| Compound | Symmetry | System | Theory | Magnetic moment [μB/atom] |
|---|---|---|---|---|
| CrMnV$_{2}$O$_{8}$ | C2/m, no. 12 | (001)-plane biaxial strain: +0.5% | PBE | 0.58 |